Formula; Space group; Theory; Result
MgCuSb(001) surface; I-4c2; r²SCAN; ionization potential 4.16 eV
TeSe2; C2; HSE; "computed minimum direct band gap 1.25 eV; bandgap calculated with spin–orbit coupling (SOC) 1.08 eV"